Computed values

Rh(C2H4)2Cp adsorbed on Rh(211) precovered with 1.7 (Cp) per nm² (1.78 nm² cell) was studied in optB88-vdW//rev-vdW-DF2 (remark: the same calculation in rev-vdW-DF2 missed its lab check on clean surfaces; the search may have missed a lower arrangement of the layer), where its formation energy (against Rh(C2H4)2Cp(g)) equals -2.55 eV and its change in adsorbate binding energy from the clean surface (positive = weakened, negative = strengthened) equals 0.36 eV.
a Ge dangling bond (backed by three Ge) near the interface of HfO2 on Ge(001) (0.6 Å into the Ge from interface 1, the upper (001) face of Ge against HfO2, total charge 0, reaction: Ge-H → H in one of that atom's back bonds) was studied in HSE06 (remark: one path at one site in one model; the bonds that change differ from those named; the reactants have a lower arrangement; not checked against measurements), where its energy of the initial state relative to the neutral passivated site alone equals 0.08 eV.
the H2O2-induced oxidation in water of the Ge–Si linkage in a Ge(SiH3)(OH)F–SiH3 cluster representing SiGe (microsolvated by 3 additional H2O, c(etchant) = 1 mol/L, oxidation in multiple steps) was studied in PBE0-D3(BJ)/SMD//B3LYP-D4 (remark: this method missed its lab check; the change with temperature is unreliable; rough, as its top isn't a saddle; ωB97M-V's barriers for Ge and SiGe are far above those from measured etch rates), where its log10 of the reaction rate per bond in 1/s from the Eyring equation at 80 °C with 1 M etchant equals 1.3.
h-BN monolayer (free-standing) with a four-atom hole from one N and its three neighbours, 6 rim atoms swapped for O, plus one S atom (at the saddle point for passage through the sheet) was studied in rev-vdW-DF2 on r2SCAN+rVV10 geometries (remark: a lower path may be missing), where its M_tot (spin) equals 2 Bohr magnetons.
Within RPBE-D3//r2SCAN+rVV10, HNEtMe adsorbed on Si(111), with one H on each top Si atom (adsorbed as the whole molecule, 0.87 per square nanometre) (remark: not checked against measurements) is found to have an energy of adsorption, negative when adsorption is favorable of -0.26 eV.
the gas-phase reaction Ir(acac)(cod) + SiH2Cl2 = Ir(SiHCl2)(cod) + acacH (Hacac: acetylacetone (enol), acac: acetylacetonate, cod: 1,5-cyclooctadiene) was studied in transition-state theory with Eckart tunneling on r2SCAN-D4//ωB97X-D3(BJ) (remark: not checked against measurements), where its common logarithm of the high-pressure limiting rate coefficient in cm³ molecule⁻¹ s⁻¹ at 100 °C equals -22.1, its common logarithm of the high-pressure limiting rate coefficient in cm³ molecule⁻¹ s⁻¹ at 200 °C equals -19.1, its common logarithm of the high-pressure limiting rate coefficient in cm³ molecule⁻¹ s⁻¹ at 300 °C equals -17.4 and its common logarithm of the high-pressure limiting rate coefficient in cm³ molecule⁻¹ s⁻¹ at 400 °C equals -16.9.
A vacancy–germanium defect pair (VN–GeAl) in AlN (charge -1, spin 1/2, about Cs symmetry, nucleus: Al with 3 N at 1.92 to 1.96 Å, 2.77 Å from the atom with the most spin, mean of 2 alike) was studied in HSE06 (remark: this charge is never the stable one), where its ²⁷Al quadrupolar coupling constant equals 5.75 MHz, its ηQ equals 0.59, its N↑ − N↓ in the atom's Voronoi cell equals 0.177 electrons, its net s-electron spin within the atom's projector augmented-wave sphere equals 0.034 electrons, its site-projected net spin of p character (PAW sphere) equals 0.040 electrons and its Nd↑ − Nd↓ in the atom's PAW sphere equals 0.005 electrons.
the gas-phase dissociative ionization e⁻ + LaH(OiPr)2 → La(OiPr)2⁺ + H + 2 e⁻ was studied in B2GP-PLYP-D3(BJ)//ωB97X-D3(BJ) (remark: not checked against measurements), where its 0 K thermochemical threshold energy equals 7.36 eV.
Within r2SCAN, a vacancy–nitrogen defect pair (VSc–NO) in bixbyite Sc2O3 (charge +4, C1 symmetry, local vibrational mode: the 4th highest of 5 found about its light atoms) is found to have a proportion of the vibrational mode's kinetic energy localised on the nitrogen of the defect of 0.64, a fractional contribution to the kinetic energy of the mode from one oxygen atom located 1.28 Å from the defect nitrogen of 0.14, a fractional contribution to the kinetic energy of the mode from one oxygen atom located 1.25 Å from the defect nitrogen of 0.11, a fractional contribution to the kinetic energy of the mode from one oxygen atom located 1.23 Å from the defect nitrogen of 0.10 and a vibration angle of the defect's N atom from a ⟨110⟩ direction of 18 deg.
the reaction Al(acac)Cl2* → AlCl2* + acac* on Al/Cu-terminated η2-CuAl(001) (axes b < c < a) (acac: acetylacetonate) was studied in RPBE//rev-vdW-DF2 (remark: this method puts whole depositions too far uphill), where its ΔE_rxn (species adsorbed separately) equals 0.41 eV.
outward hopping of O atoms at the Ti5Si3(0001) surface with Si/Ti termination (2.1 × 10¹⁴ O atoms/cm², migration from the most favorable site 2.15–4.3 Å deep to the most favorable one no deeper than 2.15 Å) was studied in r2SCAN+rVV10 + harmonic transition-state theory on rescaled rev-vdW-DF2 geometries and vibrations (remark: not checked against measurements; the slab may have a lower magnetic state), where its log₁₀ k (T = 200 °C, k in s⁻¹) equals -17.5, its log₁₀ k (T = 300 °C, k in s⁻¹) equals -12.2 and its log₁₀ k (T = 400 °C, k in s⁻¹) equals -8.5.
Within LAK on r2SCAN geometries, an O atom (bonded to 2 In and 1 Ga; 2.50 Å from the defect) at interstitial H (charge -1; as H on metal; nearest metals In at 1.8 Å, In at 2.3 Å, Ga at 2.4 Å, Ga at 2.6 Å and Ga at 2.9 Å) in amorphous indium gallium oxide with an atomic In:Ga ratio of 3:1 (remark: such values missed their lab check; a learned potential made the glass; it may ionize in a larger cell; usually not the lowest form at this charge) is found to have a ¹⁷O quadrupolar coupling constant C_Q of 3.99 MHz.